With DD-r2SCAN, we obtain for a complex of a hydrogen interstitial and a substitutional aluminum impurity at the hafnium site (Hᵢ–Al_Hf) in monoclinic HfO₂ (net magnetization 1 μB (q = -1), 0 μB (q = -2), metastable geometry for q = -1) (remark: one charge is never the lowest (negative U); it has rearranged away from the named sites; one vibration describes it poorly; such values missed their lab check) a Huang–Rhys factor in charge state -1, starting from the geometry of charge state -2 of 52, an energy of the effective phonon mode at charge -1, 1D configuration coordinate for the -1/-2 transition of 30 meV, a Huang–Rhys factor in charge state -2, starting from the geometry of charge state -1 of 47, an energy of the effective phonon mode at charge -2, 1D configuration coordinate for the -1/-2 transition of 40 meV and an emission linewidth at 0 K for electron capture by the -1 charge state of 0.59 eV.
Calculations on a substitutional phosphorus impurity at the oxygen site (P_O) in quartz (SiO₂) (P3₂21) (spin magnetic moments of 0 and 1 μB in charge states +3 and +2, respectively) with DD-r2SCAN (remark: it has rearranged away from the named sites; one charge is never the lowest (negative U); a lower electronic state was found; an unsure charge correction; one vibration describes it poorly; such values missed their lab check) yield a Huang–Rhys factor in charge state +3, starting from the geometry of charge state +2 of 44, an energy of the effective phonon mode at charge +3, 1D configuration coordinate for the +3/+2 transition of 45 meV, a Huang–Rhys factor in charge state +2, starting from the geometry of charge state +3 of 120, an energy of the effective phonon mode at charge +2, 1D configuration coordinate for the +3/+2 transition of 21 meV and an emission linewidth at 0 K for electron capture by the +3 charge state of 0.61 eV.